Calculated properties

## Ti4CuZn in P4/mmm, (110) surface, 8.2 Å film
optPBE-vdW results
density of electronic states g(E) within roughly 0.2 eV on either side of the Fermi level: 1.582 states/eV per atom

## monoclinic Rh₆IrFe₂(001) surface in C2/m, No. 12, d_slab = 6.4 Å
DFT (r2SCAN) results
density of electronic states g(E) within roughly 0.2 eV on either side of the Fermi level: 1.271 states/eV per atom
DOS spin polarization near EF: 3.98 %
largest local magnetic moment (spin contribution): 3.425 μ_B